DFT results

compound, case, method, remark, result
OH⁻ attack on a Si(OH)F₂-GeH₃ cluster representing SiGe with Si–Ge bond rupture in aqueous medium, "associative pathway, 3 additional explicit waters, etchant concentration 1 mol/L", ωB97M-V/SMD//B3LYP-D4, this method missed its lab check; the change with temperature is unreliable; ωB97M-V's barriers for Ge and SiGe are far above those from measured etch rates, "Gibbs energy barrier at 80 °C (largest rise from the reactants or any minimum reached first) 51.1 kJ/mol; log10 of the Eyring rate per bond in s⁻¹ (80 °C, 1 mol/L of etchant) 5.3"
H₃PO₄-promoted aqueous-phase hydrolysis of the Si-O linkage in the Si(OH)₃-OSi(OH)₂F cluster representing SiO₂, "associative pathway, 3 additional explicit waters, etchant concentration 1 mol/L", ωB97M-V/SMD//B3LYP-D4, this method missed its lab check; the change with temperature is unreliable, "Gibbs energy barrier at 80 °C (largest rise from the reactants or any minimum reached first) 79.7 kJ/mol; log10 of the Eyring rate per bond in s⁻¹ (80 °C, 1 mol/L of etchant) 1.1; Gibbs energy barrier at 160 °C (largest rise from the reactants or any minimum reached first) 98.5 kJ/mol; log10 of the Eyring rate per bond in s⁻¹ (160 °C, 1 mol/L of etchant) 1.1"
aqueous etch step in which HF₂⁻ breaks the Si-O bond of the Si(OH)₃-OSi(CH₃)₃ cluster (a model for a silylated oxide or low-k layer), "associative pathway, 3 additional explicit waters, etchant concentration 1 mol/L", ωB97M-V/SMD//B3LYP-D4, this method missed its lab check; the change with temperature is unreliable, "Gibbs energy barrier at 80 °C (largest rise from the reactants or any minimum reached first) 93.3 kJ/mol; log10 of the Eyring rate per bond in s⁻¹ (80 °C, 1 mol/L of etchant) -0.9"
aqueous W-O scission with HF as the etching species (WO₂(OH)-OWO₂OH cluster for WO₃), "microsolvated by 3 extra waters, 1 mol/L etchant, metal binds the entering ligand first", ωB97M-V/SMD//B3LYP-D4, "this method missed its lab check; the change with temperature is unreliable; the metal has fewer neighbors than in many solids, so may react far more easily than its film; the metal may hold too few waters; ωB97M-V's barriers on metals are below measured ones; forms with a further bridge, which can be much lower, were left out", "Gibbs energy barrier at 80 °C (largest rise from the reactants or any minimum reached first) 57.5 kJ/mol; log10 of the Eyring rate per bond in s⁻¹ (80 °C, 1 mol/L of etchant) 4.4"